Computed values

Crystal & Symmetry & System & Method & Remark & Result \\
\hline
stannite Cu2CdGeS4 & - & - & PET-MAD-S 1.6 (machine-learned potential) & - & lowest optical phonon frequency at Γ (imaginary shown as negative) 59.00 1/cm \\
GaAl3BAs5 & R3m & +0.75% biaxial strain in the (0001) plane & PET-MAD-S 1.6 (machine-learned potential) & - & lowest optical phonon frequency at Γ (imaginary shown as negative) 50.44 1/cm \\
Sn2Sc2S5 & P-3m1 & - & rVV10 & - & VRH shear modulus G 19.41 GPa; Young's modulus E in the Hill approximation 50.70 GPa; elastic modulus C11 90.50 GPa; elastic modulus C12 33.01 GPa; elastic modulus C13 24.08 GPa \\
YPd & Cmcm & uniaxial strain ε = +2.4% along [010] & MEAM (force field) & without LO-TO splitting & highest optical phonon frequency at Γ 193 1/cm \\
ordered GaAs0.5Sb0.5 & P3m1 & under an applied pressure of 2 GPa & PET-OMAD-S (machine-learned potential) & - & lowest optical phonon frequency at Γ (imaginary shown as negative) 32.62 1/cm \\
ordered AlP0.4As0.6 & I-4m2 & biaxial ε∥ = +2%, (110) plane & GGA-PBEsol & - & average volume per atom 22.3 Å^3/atom \\
Hf2TiPt9 & P-3m1 & (0001) biaxial strain, ε∥ = -2.25%, ε⊥ = 0 & DFT-LDA & - & electronic DOS in a window of about ±0.4 eV centered on the Fermi energy 0.453 states/eV per atom \\
Mo3Mn & Cmmm & - & r²SCAN & without LO-TO splitting & highest optical phonon frequency at Γ 263 1/cm \\
MnPb2 & I4/mcm & shear strain of +3% between the [110] and [001] directions & DFT-LDA & - & electronic DOS in a window of about ±0.2 eV centered on the Fermi energy 0.694 states/eV per atom; largest single-site spin moment (m_max) 3.586 μB \\
SrGaSb & P3m1 & - & PET-OMAD-S (machine-learned potential) & - & lowest optical phonon frequency at Γ (imaginary shown as negative) 112.1 1/cm; average κL at 300 K 4.181 W/(m·K); lattice thermal conductivity perpendicular to the c axis at 300 K 4.579 W/(m·K); κL,c(300 K) 3.386 W/(m·K); average κL at 300 K (isotopically pure) 4.201 W/(m·K) \\
ordered VS0.5Te1.5 & P-3m1 & - & optPBE-vdW & - & electronic DOS in a window of about ±0.4 eV centered on the Fermi energy 0.600 states/eV per atom; spin polarization P close to the Fermi level -5.47 %; largest single-site spin moment (m_max) 0.962 μB \\
CdGaAsS & R3m & biaxial ε∥ = +2%, (0001) plane & r²SCAN & - & perpendicular strain ε⊥ along the (0001) normal -1.155 % \\
BaCuAlSi2 & I-4m2 & uniaxial strain ε = +0.8% along [001] & DFT-LDA & - & lowest optical phonon frequency at Γ (imaginary shown as negative) 37.09 1/cm \\
Mg2Cd4ZnSe7 & R3m & - & r²SCAN & - & unit-cell parameter a 4.249 Å; c-axis lattice parameter 73.08 Å; density ρ 4.868 g/cm³; mean distance to the closest neighbouring atom 2.577 Å \\
RbAlC2O6 & R-3 & - & GGA-PBEsol & - & average volume per atom 12.2 Å^3/atom \\
stannite Cu2MnSnSe4 & I-42m & +1% biaxial strain in the (001) plane & HSE & - & total magnetic moment per atom 0.62 μB per atom \\